When the etch step (*O)3Si(OH) + HCl(g) → (*O)2SiCl(OH) + *OH (HCl breaking the Si-O back bond) on amorphous SiO2 slab with an areal density of 4.1 OH per nm² (site with one Si atom initially bonded to four O atoms (1.59, 1.61, 1.64, 1.65 Å), 1.45 nm² surface cell) is calculated with transition-state theory on HSE06-D3(BJ)//r2SCAN+rVV10 (remark: r2SCAN+rVV10 missed its lab check on barriers; one patch of a glass that a learned potential made; one site of one small amorphous model; the surface is metastable, as it has a lower form), the log10 r (r in s⁻¹ per free site) from the gas phase at 1 Torr, 25 °C is -12.1, the log10 r (r in s⁻¹ per free site) from the gas phase at 1 Torr, 250 °C is -6.0, the log10 r (r in s⁻¹ per free site) from the gas phase at 1 Torr, 600 °C is -2.7, the log10 k (k in s⁻¹) at 25 °C, starting from the adsorbed state is -9.8, the log10 k (k in s⁻¹) at 250 °C, starting from the adsorbed state is -0.4 and the log10 k (k in s⁻¹) at 600 °C, starting from the adsorbed state is 4.6.
We ran transition-state theory on rev-vdW-DF2//r2SCAN+rVV10 on the reaction SiH4(g) → SiH3* + H* (dissociative adsorption) at two bonded surface atoms (bare Si and bare Si) on otherwise H-terminated Si(110) (1.25 nm² surface cell) (remark: r2SCAN+rVV10 missed its lab check on barriers) and found that its log10 r (r in s⁻¹ per free site), from the gas phase at 1 Torr and 400 °C is 1.3, its log10 r (r in s⁻¹ per free site), from the gas phase at 1 Torr and 600 °C is 1.7, its log10 r (r in s⁻¹ per free site), from the gas phase at 1 Torr and 800 °C is 1.9, its log10 r (r in s⁻¹ per free site), from the gas phase at 1 Torr and 1000 °C is 2.1, its log10 k (s⁻¹) for barrier crossing from the adsorbed state, 400 °C is 8.9 and its log10 k (s⁻¹) for barrier crossing from the adsorbed state, 600 °C is 9.6.